r2SCAN meta-GGA run on zirconium dodecaboride (ZrB12) (space group Fm-3m, no. 225) finished: L* value = 56, a* coordinate in CIELAB color space = 2, CIELAB yellow-blue coordinate b* = -12, CIELAB chroma = 12
r2SCAN meta-GGA run on Zn6CuPd (space group C2/m, no. 12) finished: L* value = 85, a* coordinate in CIELAB color space = 3, CIELAB yellow-blue coordinate b* = 6, CIELAB chroma = 7